{"formula": "step in which adsorbed CoH(PF3)4 and adsorbed H react to give adsorbed Co(PF3)4 and adsorbed H2 on Co/Si-terminated CoSi2(110)", "xc": "harmonic transition-state theory on r²SCAN+rVV10//rev-vdW-DF2", "remark": "the same calculation in rev-vdW-DF2 missed its lab check on barriers", "log10 of the forward rate constant in s⁻¹ (200 °C, per site at unit coverages)": 4.6, "log10 of the forward rate constant in s⁻¹ (300 °C, per site at unit coverages)": 6.2, "log10 of the forward rate constant in s⁻¹ (400 °C, per site at unit coverages)": 7.4, "log10 of the backward rate constant in s⁻¹ (300 °C, per site at unit coverages)": 10.9}
{"formula": "CH2CN(ads) → CHCN(ads) + H(ads) on Al/Cu-terminated η2-CuAl(001) in the b < c < a axis setting", "xc": "harmonic transition-state theory on r²SCAN+rVV10//rev-vdW-DF2", "remark": "the same calculation in rev-vdW-DF2 missed its lab check on barriers", "log10 of the forward rate constant in s⁻¹ (200 °C)": 0.0, "log10 of the forward rate constant in s⁻¹ (300 °C)": 2.3, "log10 of the forward rate constant in s⁻¹ (400 °C)": 3.9, "log10 of the backward rate constant in s⁻¹ (300 °C, per site at unit coverages)": 5.6}
{"formula": "dissociation of adsorbed SiH2OC(CH3)(CHC(CH3)(O)) into acac* and SiH2* on Pt(111)", "case": "acac: acetylacetonate", "xc": "harmonic transition-state theory on r²SCAN+rVV10//rev-vdW-DF2", "remark": "the same calculation in rev-vdW-DF2 missed its lab check on barriers", "log10 of the forward rate constant in s⁻¹ (200 °C)": 5.4, "log10 of the forward rate constant in s⁻¹ (300 °C)": 7.0, "log10 of the forward rate constant in s⁻¹ (400 °C)": 8.1, "log10 of the backward rate constant in s⁻¹ (300 °C, per site at unit coverages)": 10.1}
{"formula": "reaction Ru(acac)3* → Ru(CH3C(O)CHC(CH2)O)(acac)2* + H* on Ru(0001) predosed with 13.2 Al per nm²", "case": "1.59 nm² cell, acac: acetylacetonate", "xc": "harmonic transition-state theory on RPBE//rev-vdW-DF2", "remark": "the surface itself rearranges; the search may have missed a lower arrangement of the layer; may be too fast, as any rise to the separated fragments isn't counted; the reactant is unbound in this method, so this means little", "log10 of the forward rate constant in s⁻¹ (200 °C)": 5.3, "log10 of the forward rate constant in s⁻¹ (300 °C)": 6.6, "log10 of the forward rate constant in s⁻¹ (400 °C)": 7.5}